DFT results

[r2SCAN+rVV10] Ta2TeS3 in Imm2: interband contribution to ε2 at 0.5 eV = 9.8, interband contribution to ε2 at 0.75 eV = 11, interband contribution to ε2 at 1 eV = 10, interband contribution to ε2 at 1.25 eV = 5.2, interband contribution to ε2 at 1.5 eV = 3.2, interband contribution to ε2 at 2 eV = 1.9
[r2SCAN meta-GGA] SrPd8P2 in C2/m: interband contribution to ε2 at 0.5 eV = 65, interband contribution to ε2 at 0.75 eV = 46, interband contribution to ε2 at 1 eV = 37, interband contribution to ε2 at 1.25 eV = 29, interband contribution to ε2 at 1.5 eV = 24, interband contribution to ε2 at 2 eV = 18
[r2SCAN meta-GGA] Ba6Zn5Ga in Cmmm: interband contribution to ε2 at 0.5 eV = 50, interband contribution to ε2 at 0.75 eV = 33, interband contribution to ε2 at 1 eV = 27, interband contribution to ε2 at 1.25 eV = 18, interband contribution to ε2 at 1.5 eV = 12, interband contribution to ε2 at 2 eV = 14
[r2SCAN meta-GGA] Mo5Cr in Cmmm: interband contribution to ε2 at 3 eV = 26, interband contribution to ε2 at 5 eV = 18